DFT results

Ag5Sc2F12 in C2/m by r²SCAN -> magnetic moment 0.00 μ_B/atom
Sm(OH)2F in P21/m by HSE (remark: 4f levels left out) -> calculated bandgap energy 6.37 eV